First-principles data

| Formula | Space group | Functional | Remark | Result | experiment |
|---|---|---|---|---|---|
| hexagonal BaPt | P63/mmc, no. 194 | r²SCAN | - | resistivity × MFP, worst axis 51.7 ×10⁻¹⁶ Ω m² | - |
| CsLiBeCl4 | P21/m | r2SCAN+rVV10 shifted to the HSE06 gap | - | RI (long-wavelength limit) 1.67; clamped-ion dielectric permittivity ε(∞) 2.80; index of refraction n for 589 nm light 1.69; birefringence in the long-wavelength limit 0.007; birefringence value (Δn) at λ = 589 nm 0.007; Abbe number (νd) 54 | - |
| orthorhombic CsScCl4 | Pbcn, no. 60 | r2SCAN+rVV10 | - | me* 33.00 m₀ | - |
| hexagonal La3Pd2Ga3 | P-62m, no. 189 | r²SCAN | - | magnitude of e²qQ/h at the Pd site 215 MHz; highest-frequency Pd NQR line 64.4 MHz; Vzz(Ga) -4.93 ×10²¹ V/m²; Ga-site field-gradient asymmetry parameter 0.13; magnitude of e²qQ/h at the Ga site 20.4 MHz; highest-frequency Ga NQR line 10.2 MHz | - |
| orthorhombic Fe3Sn | Pmmn, no. 59 | r²SCAN | - | smallest iron–iron separation d_min 2.46 Å; Fe–Sn nearest-neighbor distance 2.71 Å | - |
| hexagonal LaAu2Ge | P63/mmc, no. 194 | r²SCAN | - | Au–Ge nearest-neighbor distance 2.80 Å; La–Au nearest-neighbor distance 3.10 Å | - |
| SrPd4As2 | P42/mnm | r²SCAN | - | 11 component of the elastic stiffness tensor in Voigt notation 154 GPa; 12 component of the elastic stiffness tensor in Voigt notation 93.3 GPa; 13 component of the elastic stiffness tensor in Voigt notation 103 GPa; 33 component of the elastic stiffness tensor in Voigt notation 180 GPa; 44 component of the elastic stiffness tensor in Voigt notation 56.1 GPa; 66 component of the elastic stiffness tensor in Voigt notation 46.0 GPa | - |
| BaTm2Te4 | Pnma | r2SCAN+rVV10 | - | centroid of the occupied Te 5p PDOS (E_VBM = 0) -2.08 eV | - |
| orthorhombic Y3AuSe2 | Immm, no. 71 | r2SCAN+rVV10 | - | average volume of yttrium atoms by Bader partitioning 15.8 Å³; average volume of gold atoms by Bader partitioning 36.4 Å³; average volume of selenium atoms by Bader partitioning 31.6 Å³ | - |
| CoRh2TeO8 | Cmmm | r2SCAN+U | - | computed energy gap including spin-orbit interaction 0.00 eV | - |
| cubic CaMgHgPb | F-43m, no. 216 | r²SCAN | - | D(EF) with spin-orbit interaction 0.05 per eV per atom | - |
| Sn3SbF9 | Pbcm | r²SCAN | - | 5s orbital population per Sn atom (occupied states) 1.7; centroid of the occupied Sn 5s PDOS (E_VBM = 0) -3.01 eV; 5p orbital population per Sn atom (occupied states) 0.9; centroid of the occupied Sn 5p PDOS (E_VBM = 0) -3.25 eV; 5s orbital population per Sb atom (occupied states) 1.6; centroid of the occupied Sb 5s PDOS (E_VBM = 0) -5.83 eV | - |
| monoclinic PtSn2Bi2Se2 | C2/m, no. 12 | r2SCAN+rVV10 | metallic, and in good metals electrons carry most of the heat | Pugh ratio (K/G) 2.41; longitudinal wave speed cL 2.48 km s⁻¹; S-wave velocity VS 1.28 km s⁻¹; Debye sound velocity vD 1.44 km s⁻¹; Debye temp. 143 K; minimum phonon thermal conductivity 0.31 W/(m K) | - |
| tetragonal Li2BaCl4 | I-42d, no. 122 | r2SCAN+rVV10 | - | magnitude of e²qQ/h at the Ba site 30.8 MHz; highest-frequency Ba NQR line 15.4 MHz; Vzz(Cl) 3.78 ×10²¹ V/m²; Cl-site field-gradient asymmetry parameter 0.71; magnitude of e²qQ/h at the Cl site 7.46 MHz; highest-frequency Cl NQR line 4.03 MHz | - |
| tetragonal Pt2NiAl | I4/mmm, no. 139 | r²SCAN | - | ΔHf -0.69 eV/atom | - |
| trigonal Cs3Tl2NpCl9 | P-3m1, no. 164 | r2SCAN+rVV10 | - | average volume per atom 37.9 A^3/atom | - |
| rhombohedral LuCd2SbO6 | R3, no. 146 | r2SCAN shifted to the HSE06 gap | - | ordinary-ray index of refraction at a wavelength of 589 nm 2.05; n (E ∥ c, λ = 589 nm) 2.00 | - |
| tetragonal Pt5SiAs | P4/mmm, no. 123 | r²SCAN | - | L* (CIELAB colour) 85; a* coordinate in CIELAB color space -4; b* value 3; chroma in the CIE L*a*b* colour space 5 | - |
| monoclinic Y2Te3 (diyttrium tritelluride) | C2/c, no. 15 | r2SCAN shifted to the HSE06 gap with spin–orbit coupling | - | RI at 589 nm (vibration direction 12° from a) 3.90; b-axis refractive index at 589 nm 3.96; refractive index (589 nm, 32° from c) 4.09 | - |
| tetragonal CaAgTeF | P4/nmm, no. 129 | r2SCAN with spin–orbit coupling | - | spin splitting of the valence band 0.00 meV; linear spin-splitting coefficient for holes 0.00 eV Å; conduction band spin-splitting energy 0.00 meV; conduction-band spin-splitting constant α 0.00 eV Å | - |
| monoclinic NaPaBr4 | C2/m, no. 12 | r2SCAN+rVV10 shifted to the HSE06 gap | - | RI (long-wavelength limit) 2.16; clamped-ion dielectric permittivity ε(∞) 4.67; index of refraction n for 589 nm light 1.81; birefringence in the long-wavelength limit 0.593; birefringence value (Δn) at λ = 589 nm 0.555; absorption threshold for vertical transitions at α = 1 μm⁻¹ 1.12 eV | - |
| tetragonal Rb2PaF6 | P42/mnm, no. 136 | HSE06 | - | computed band-gap energy 2.93 eV | - |
| triclinic NiCoO3 | P-1, no. 2 | r2SCAN+U | - | E_hull 65 meV/atom; density ρ 6.02 g/cm3 | - |
| monoclinic Rb3Pr2PmO6 | C2/m, no. 12 | r²SCAN | - | me* 0.62 m₀ | - |
| tetragonal NpFe2Si2 | I4/mmm, no. 139 | r²SCAN | - | ΔHf -0.45 eV/atom | - |
| HfNiCuIn | F-43m | r²SCAN | metallic, and in good metals electrons carry most of the heat | carrier thermal conductivity at 300 K according to the Wiedemann–Franz law 32 W/(m K); Pugh ratio (K/G) 2.48; longitudinal wave speed cL 4.55 km s⁻¹; S-wave velocity VS 2.33 km s⁻¹; Debye sound velocity vD 2.61 km s⁻¹; Debye temp. 311 K; minimum phonon thermal conductivity 0.82 W/(m K) | - |
| orthorhombic Y4SbS2 | Cmcm, no. 63 | r²SCAN | - | plasma frequency ωp 2.17 eV; root mean square (RMS) electron velocity on the Fermi surface 3.83 ×10⁵ m/s; ρλ 41.9 ×10⁻¹⁶ Ω m²; minimum plasma energy ħω_p 1.72 eV; plasma frequency along the direction where it is highest 2.59 eV; electrical resistivity times electron mean free path (ρ·λ) for transport along the best axis 32.1 ×10⁻¹⁶ Ω m² | - |
| triclinic AuNbF10 | P-1, no. 2 | r2SCAN+rVV10 shifted to the HSE06 gap | - | RI at 589 nm (vibration direction 9° from a) 1.72; index of refraction at 589 nm along a principal axis tilted 18° from b 1.74; refractive index (589 nm, 26° from c) 1.75 | - |
| orthorhombic MgHf | Pmmn, no. 59 | r²SCAN | - | smallest hafnium–hafnium separation d_min 3.05 Å; smallest magnesium–magnesium separation d_min 3.08 Å | - |
| wurtzite gallium monophosphide | P63mc, no. 186 | r²SCAN | - | bulk modulus B 87 GPa | GaP (F-43m): bulk modulus = 91.43 GPa |
| rhombohedral Fe5Al2 | R-3m, no. 166 | r²SCAN | - | density of states at the Fermi energy 0.73 per eV per atom | - |
| rhombohedral Cr3N2 | R-3c, no. 167 | r²SCAN | - | average QTAIM charge of Cr 1.07 e; average QTAIM charge of N -1.61 e | - |